Simulation summary

triclinic RuTi7Zn8N16 (P1, triclinic) by r2SCANh -> average volume per atom 11.9 Å3/atom
BiIn4Te3 (I4/mmm), interstitial Cl by r2SCAN+rVV10 (remark: with the framework broken) -> Cl binding energy (one added atom) -0.24 eV
Ni3In (P63/mmc) by r2SCAN+rVV10 -> elongation of the Wulff polyhedron 1.17, flatness of the minimum-surface-energy crystal shape 1, area fraction of the dominant facet family in the Wulff shape 42 %, average surface energy γ_avg of the Wulff particle 1.888 J m⁻², formation energy ΔE_f for a 5 nm crystallite 0.117 eV/atom, sphericity (Wulff construction) 0.94
tetragonal Au4Pd7Dy (P4/mmm, tetragonal), face: (1 1 3) by RPBE (remark: on (113)) -> potential of zero charge (RPBE) -0.34 V, areal double-layer capacitance C_dl from DFT-RPBE 14.7 μF/cm²
rhombohedral BiFeO3 (R3c), neutral O vacancy by r2SCAN+U -> change in net spin moment caused by a single vacancy 0.00 μB
Sm2SeS2 (Immm) by r2SCAN+rVV10 (remark: 4f moments left out) -> total magnetic moment per atom 0.00 μB/atom
orthorhombic Er4GeTe3 (Cmmm, orthorhombic) by r2SCAN+rVV10 -> ρ 8.61 g/cm^3, energy relative to competing phases 6 meV per atom, total DOS at the Fermi energy 0.34 per eV per atom
rhombohedral GaNi2Ge3 (R3m, rhombohedral) by r²SCAN -> total magnetic moment per atom 0.00 μB/atom
tetragonal LaBa4O5 (I4, tetragonal) by r2SCAN+rVV10 -> formation energy -2.91 eV/atom
LaRhPdGe2 (I-4m2) by r²SCAN (remark: the magnetic order is undecided) -> max. atomic moment 0.28 μB, magnetisation μ_0M 0.07 T, unsigned degree of spin polarisation at E_F 17 %, energy change from FM to the most stable non-FM ordering 2 meV per magnetic atom
tetragonal GeSe2 (germanium(IV) selenide) (P42/nmc, tetragonal) by r2SCAN+rVV10 -> total magnetic moment per atom 0.00 μB/atom
Fe5Co4Ge (C2/m), dilute Mn solute by r²SCAN -> enthalpy of solution of Mn -0.10 eV, dissolution energy of manganese at saturation 0.39 eV, Mn solute misfit volume ΔV 0.8 Å^3
monoclinic Bi2O6S (C2/c, monoclinic), Mg interstitial (Mg_i) by the study of a defect (r2SCAN, against HSE06's band edges) -> energy of formation of the defect with the Fermi energy at the gap centre, in the growth limit that favours it 2.75 eV, interstitial E_f at E_F = E_g/2 (elemental chemical potential) -1.55 eV
hexagonal Co4CeB(11-22) (P6/mmm, hexagonal) by r²SCAN -> surface formation energy 1.95 J m⁻²
trigonal Al3Sr3Ge2SbO14 (P321, trigonal) by derived from a search for surface states (r2SCAN) -> surface-to-bulk band gap ratio (semilocal DFT) 72 %
Rb2SnTe5 (I4/mcm), (110) surface by r2SCAN+rVV10 -> surface formation energy 0.30 J m⁻²
trigonal SnTi2O6 (P-31m, trigonal) by HSE06 -> theoretical E_g^dir 4.00 eV
Nb3Bi (Pm-3n) by RPBE -> E_ad of H using RPBE -0.77 eV
tetragonal Pt4YCaSi4(201) (P4mm, tetragonal) by r²SCAN -> surface formation energy 1.34 J m⁻²
orthorhombic TcSb2 (Pnnm, orthorhombic) by r²SCAN -> G-modulus 68 GPa, E-modulus 170 GPa
CaMg7Ga16Si8As32 (I-42m) by r2SCANh -> total magnetic moment per atom 0.00 μB/atom
monoclinic ordered Mg0.5Cd0.5Te0.75Se0.25 (C2, monoclinic) by G0W0 with spin-orbit coupling -> theoretical energy band gap 2.62 eV
BaZnOTe (P63mc) by DD-r2SCANH with spin-orbit coupling -> theoretical energy band gap 3.35 eV
Sc3ZnGa2 (P-3m1) by r²SCAN -> bulk elastic modulus 85 GPa
CaBi2O5 (Pbca) by HSE06 -> theoretical E_g^dir 1.68 eV
Cu2MgSiSe4 (Pmn21), gap: HSE06, wavelength: 589, thickness: 500 by r2SCAN+rVV10 with independent particles and HSE06's gap, at long wavelengths -> index of refraction n(λ → ∞) at the independent-particle level 2.57, IPA birefringence Δn(0) in the static limit 0.073
cubic ordered Mg0.125Zn0.875Se (F-43m, cubic) by HSE06 -> total magnetic moment per atom 0.00 μB/atom
tetragonal Ga4GeSb2Se (I-42m, tetragonal), start: r²SCAN by G₀W₀@r2SCAN -> lowest direct r2SCAN+G0W0 bandgap 0.83 eV, r2SCAN-based G0W0 direct–fundamental gap difference 0.00 eV
rhombohedral MoLa6O12 (R-3, rhombohedral), gap: HSE06 by the Bethe-Salpeter equation (on r2SCAN's bands) -> lowest singlet exciton binding energy from the Bethe–Salpeter equation 1.091 eV, energy separation from S_1 to the first bright excitonic state 1025 meV, energy of the first non-dark singlet exciton relative to the lowest singlet 386 meV, first bright exciton's total oscillator strength 0.11 per nm³, oscillator strength of the first bright exciton along its strongest polarization direction 0.2 per nm³, energy of the lowest singlet exciton relative to the lowest triplet 312.7 meV
tetragonal Ti2ZrS (P42/n, tetragonal) by r²SCAN -> max. atomic moment 0.36 μB, magnetisation μ_0M 0.00 T, unsigned degree of spin polarisation at E_F 0.00 %, energy change from FM to the most stable non-FM ordering -5 meV per magnetic atom
rhombohedral Sc2CS (R-3m, rhombohedral) by QSGW with the vertex -> fundamental gap from vertex-corrected quasiparticle self-consistent GW 0.39 eV, vertex-corrected QSGW direct band gap 1.17 eV
orthorhombic SnAg2SeS2 (Imm2, orthorhombic) by r2SCAN+rVV10 -> total magnetic moment per atom 0.00 μB/atom